Calculated properties

With r2SCAN + spin-orbit coupling, we obtain for PtIrFeTa (Pmmm, No. 47) a μ_orb of Ir (spins ∥ b) of 0.008 μB, a μ_orb of Pt (spins ∥ b) of 0.002 μB, a μ_orb of Ta (spins ∥ a) of -0.040 μB and a μ_orb of Fe (spins ∥ a) of 0.075 μB.

Calculations on Ba2SrTe3 (P-3m1) with HSE06 + spin-orbit coupling yield an electrical conductivity per relaxation time σ/τ of the undoped material at 900 K of 3.1e-05 ×10¹⁸ per Ω m s.

With r2SCAN + spin-orbit coupling, we obtain for InCoHf (Cmcm, No. 63) a magnetocrystalline anisotropy K of 0.29 MJ/m³ and an E_MCA of 0.098 meV per magnetic atom.

With HSE06, we obtain for a Hᵢ center in MgB₂C₂ (Cmce, No. 64) an E(−1/+1) - E_VBM of 1.28 eV and an E_CBM - E(−1/+1) of 0.61 eV.